DFT results

Q: What does r2SCAN on HSE06 geometries give for the Ti-vacancy pair (Ti_{Si}–V_{Si}) in 4H-silicon carbide (4H polytype, charge -2, spin 1, on the hexagonal site of Si and the quasi-cubic site of Si, about Cs symmetry, nucleus: C with 3 Si at 1.83 Å, with the most spin, mean of 2 alike) (remark: in a test radical the isotropic part was over 25% off the all-electron value)?
A: The isotropic ¹³C hyperfine coupling constant is 78.6 MHz and the ¹³C anisotropic hyperfine parameter b (A∥ = a + 2b) is 24.1 MHz.